Computed values

When FeNi3B2 (Fmm2) is calculated with SevenNet-l3i5 (machine-learned potential), the formation enthalpy is -0.3 eV atom⁻¹.

When Mn3FeNi4 (P4/mmm) (+1% biaxial strain in the (001) plane) is calculated with DFT (PBEsol), the magnetic moment per atom is 2.0 μB per atom.